Simulation summary

compound  space group  case  theory  remark  ionization potential [eV]
Rb₃CrH₆(110) surface  Fm3̄m  t_film = 12.3 Å  DFT (r2SCAN)  -  3.6
InSb₃S₆  P2₁/m  2D sheet, 2 monolayers  r2SCAN+D3(BJ)  doubtful: the cells may differ in a second way, such as a distortion that only some of them made, so their differences needn't come from the stated change  5.5
In2GeS  I-42d  (110) surface, 6.3 Å film  sX-LDA  -  4.9
Sr₃CoC₃N₃(0001) surface  P6₃/m  t_film = 10.7 Å  DFT-PBEsol  -  2.3
PbAt₂  R3̄m  2D sheet, 3 monolayers  HISS+SOC  -  5.5
CaHgI₂(112̄0) surface  R3̄m  t_film = 15.4 Å  DFT (LDA)  -  6.2
In2B2As3Sb  Cm  (010) surface, 9.3 Å film  DFT-PBEsol  -  4.7
EuH₂ (europium(II) hydride)  Pnma  (001) facet, t_film = 10.4 Å  DFT (r2SCAN)  -  2.0
Zn₃Sb₂ (trizinc diantimonide)  P1̄  (100) facet, t_film = 16.9 Å  WC  -  4.3
KScSeTe  R3m  (11-20) surface, 4.1 Å film  DFT (r2SCAN)  -  5.2
ScSH(112̄0) surface  P6̄m2  t_film = 3.5 Å  WC  -  6.0
Al₃AsSb₂(100) surface  I4̄m2  t_film = 4.3 Å  DFT (r2SCAN)  -  5.4
AgBS₂(100) surface  P2₁  t_film = 13.0 Å  DFT (LDA)  -  5.9
Rb2H2Te  C2/c  (010) surface, 11.8 Å film  hybrid DFT (HSE06)  -  3.9
VTaO₄(010) surface  P2₁/c  t_film = 9.4 Å  hybrid DFT (HSE06)  -  7.1
TlInF3  C2/m  (110) surface, 4.2 Å film  vdW-DF3-opt1  -  6.6
SrCaSi(110) surface  F4̄3m  t_film = 5.2 Å  DFT-PBEsol  -  2.9
ordered HfS₁.₂Se₀.₈  C2/m  2D sheet, 1L nanosheet  HSE06+D3(BJ)  -  6.5
CsSnSb  C2/m  (110) surface, 8.4 Å film  r2SCAN+SOC  -  3.7
ordered Cd₀.₈Hg₀.₂S₀.₈Te₀.₂(010) surface  Cm  t_film = 8.4 Å  hybrid DFT (HSE06)  -  6.2
BeZn₃Se₄(100) surface  I4̄2m  t_film = 5.5 Å  WC  -  5.6
Ag2S3  Fdd2  (100) surface, 15.0 Å film  WC  -  5.3
BaIn4Ge2  P42/mnm  (001) surface, 4.5 Å film  hybrid DFT (HSE06)  -  3.7
RbK₂P(110) surface  Fm3̄m  t_film = 8.4 Å  hybrid DFT (HSE06)  -  2.7
Zn₂NI(001) surface  Pnma  t_film = 11.8 Å  HISS  -  7.1
WVO₄(110) surface  I4₁md  t_film = 4.7 Å  hybrid DFT (HSE06)  -  6.0
monoclinic zinc diarsenide(001) surface  -  t_film = 7.8 Å  DFT-PBEsol  -  4.7
CaPS3  R-3  sheet, 4 layers  DFT (LDA)  -  7.0
CdAlCl₄  P1̄  2D sheet, 1L nanosheet  r2SCAN+D3(BJ)  -  6.6
MgSi₂O₅(001) surface  Cmcm  t_film = 4.8 Å  DFT (r2SCAN)  -  7.4
NaLi2AsO4  Pmn21  (110) surface, 8.4 Å film  HISS  -  7.4
YBiO4  C2/c  (010) surface, 5.5 Å film  vdW-DF3-opt2  -  7.2